Computed values

| Crystal | Method | Remark | Result |
|---|---|---|---|
| Fm3̄m Au(111)/F4̄3m BeS(110) | r2SCAN+rVV10 | this method failed a lab check: work of separation | work of separation 0.473 J/m² |
| Cmcm DyCl₃(021)/Fm3̄m PbTe(100) | r2SCAN+rVV10 | - | work of separation 0.145 J/m²; shortest distance across 3.54 Å; interface dipole -0.116 eV |